DFT results

* HfZr2SiO8 [I-42m]: hybrid DFT (HSE06) (remark: doubtful: it includes the strain energy of another functional's geometry) energy of mixing from Zr3SiO8 and Hf3SiO8 in the I-42m structure 0.812 meV/atom